Simulation summary

GFN1-xTB (tight binding) gives monoclinic Ga3Al2AsP3Sb [C2] an energy of mixing from Ga3Al2P4Sb and Ga3Al2As4Sb in the Imm2 structure of -4.894 meV/atom.